Crystal & Space group & Method & Result \\
\hline
Rh2FeAl & Fm-3m & r2SCAN & lightness in the CIE L*a*b* color space 79; CIELAB a* -2; colour coordinate b* 0.00; CIE 1976 a,b chroma 2 \\
Si2HI & P21, monoclinic & r²SCAN + spin-orbit coupling & spin-orbit-induced spin splitting in the valence band 5 meV; valence-band spin-splitting strength αv 0.14 eV Å; spin splitting of the conduction band 0.00 meV \\
Li2Sr2Nb4O13 & I4/mmm, tetragonal & r2SCAN & cell volume per atom 12.6 A^3/atom \\
C10H16Cl2Si2 & P21/c, monoclinic & r²SCAN+rVV10 & electron DOS mass mde 15 mₑ; conduction band effective density of states Nc at 300 K 1.5e+21 cm⁻³; E_CB2 − E_CB1 0.00 eV; effective mass of holes 5.8 mₑ; density-of-states mass md* for holes 4.4 mₑ; effective density of states at the valence band edge at 300 K 2.3e+20 cm⁻³ \\